1. InAt3 in C2/m: r²SCAN+D3(BJ) calculated E_gap 1.2 eV
2. Cs3TeO3F3 in R3: MS0 E_f -2.1 eV per atom
3. GaAlBAs3 in Imm2: LDA mean atomic volume 19 Å³ per atom
4. AuSnSb in P3m1, at 6 GPa: r²SCAN+SOC mean atomic volume 23 Å³ per atom
5. NiCo2Pd in P4mm: AM05 DOS near E_F (about ±0.2 eV) 1.052 states/eV per atom, average band velocity magnitude at E_F 3.252 10⁵ m/s, degree of spin polarisation around E_F -66.03 %, maximum atom-resolved spin moment 1.736 μB
6. Cu2MgSiSe2Te2 in Fmm2: HISS average electron effective mass 0.21 m₀
7. Ga4BSb5 in I-4: HSE calculated min. direct gap 1.141 eV
8. ordered PbS0.4Se0.6 in I4/mmm: MACE-MPA-0 (machine-learned potential) mean atomic volume 29 Å³ per atom
9. Mg2CdZnTe4 in P-4m2, +2% biaxial strain in the (110) plane: r²SCAN lattice strain Δd/d_0 of the (110) planes -2.630 %
10. RhAl3 in P63/mmc, on the lattice of CoAl3: HSE DOS near E_F (about ±0.2 eV) 0.138 states/eV per atom
11. B2PAs in I-42d, -4.5% uniaxial deformation along [110]: r²SCAN a-axis lattice constant 4.557 Å, c 9.394 Å, density 4.346 g/cc, average nearest-neighbor distance 1.953 Å, minimum first-shell coordination distance d_min of B 1.929 Å, maximum first-shell B–neighbour separation r_max 2.063 Å
12. B2 RuAl in Pm-3m, -4.5% uniaxial strain along [111], other dimensions held: CHGNet 0.3.0 (machine-learned potential) (remark: without LO-TO splitting) ω_max(Γ) 240 1/cm